tetragonal HfSiTe in P4/nmm; HSE06 hybrid DFT; calculated band gap: 0.00 eV